Computed values

* InAlSb2 [P3m1]: DFT (PBE) calculated electronic band gap 0.18 eV
* Cd2SeTe, sheet: MACE-MPA-0 (machine-learned potential) ΔH_f -0.35 eV per atom